| compound | functional | remark | result | experiment |
|---|---|---|---|---|
| monolayer TiS$_3$ supported on Td-WTe$_2$ | r2SCAN+rVV10 with HSE06 band edges | this method failed a lab check: a barrier's change between two contacts, against spectra | Schottky barrier Φ$_n$ 0.36 eV; Schottky barrier Φ$_p$ 0.755 eV | - |
| film of tetragonal WSi$_2$ (001) on cubic LiCl (100) | r2SCAN+rVV10 with HSE06 band edges | this method failed a lab check: a barrier's change between two metals on one substrate | Schottky barrier Φ$_n$ 4.06 eV; Schottky barrier Φ$_p$ 3.83 eV | - |
| 4H-SiC (0001)/Ag interface | r2SCAN with HSE06 band edges | this method failed its lab check | Schottky barrier Φ$_n$ 1.76 eV; Schottky barrier Φ$_p$ 1.38 eV | Ag on SiC (6H): Schottky barrier for electrons = 1.1 eV (300 K, n-type, C face, I-V), Schottky barrier for holes = 1.15 eV (p-type, photoresponse) |
| AlP (001)/Sc interface | r2SCAN with HSE06 band edges | this method failed a lab check: a barrier's change between two contacts on one III–V crystal; this method failed a lab check: a barrier's change between two nitrides or other such compounds on Si or Ge | Schottky barrier Φ$_n$ 0.30 eV; Schottky barrier Φ$_p$ 1.95 eV | - |
| TiAl (101) on Zr-terminated SrZrO$_3$ (010) (orthorhombic perovskite structure) | r2SCAN+rVV10 with HSE06 band edges | - | Schottky barrier Φ$_n$ 1.21 eV | - |
| monolayer MoSSe (Se side down) supported on Td-WTe$_2$ | r2SCAN+rVV10 with HSE06 band edges | this method failed a lab check: a barrier's change between two contacts, against spectra | Schottky barrier Φ$_n$ 0.884 eV; Schottky barrier Φ$_p$ 1.064 eV | - |
| CdZnTe$_2$ (001)/Yb$_3$Ge$_5$ interface | r2SCAN with HSE06 band edges | this method failed a lab check: a barrier's change between two contacts on one III–V crystal; this method failed a lab check: a barrier's change between two nitrides or other such compounds on Si or Ge | Schottky barrier Φ$_n$ 0.39 eV; Schottky barrier Φ$_p$ 1.08 eV | - |
| film of cubic NbIr$_3$ (100) on tetragonal WO$_3$ (001) | r2SCAN+rVV10 with HSE06 band edges | this method failed a lab check: a barrier's change between two metals on one substrate | Schottky barrier Φ$_n$ -0.96 eV; Schottky barrier Φ$_p$ 2.63 eV | - |
| Au (111) on CaMoO$_4$ (001) (scheelite structure) | r2SCAN+rVV10 with HSE06 band edges | - | Schottky barrier Φ$_n$ 1.15 eV | - |
| film of cubic ZrW$_2$ (111) on hexagonal BN (0001) | r2SCAN+rVV10 with HSE06 band edges | this method failed a lab check: a barrier's change between two metals on one substrate | Schottky barrier Φ$_n$ 2.04 eV; Schottky barrier Φ$_p$ 3.48 eV | - |
| Ir(001) on BeAl2O4(100) (olivine structure) | r2SCAN+rVV10 with HSE06 band edges | - | Schottky barrier Φ$_n$ 5.26 eV | - |
| monolayer InSe supported on Mg (0001) | r2SCAN+rVV10 with HSE06 band edges | the sheet didn't stay whole; this method failed a lab check: a barrier's change between two contacts, against spectra | Schottky barrier Φ$_n$ 0.351 eV; Schottky barrier Φ$_p$ 2.061 eV | - |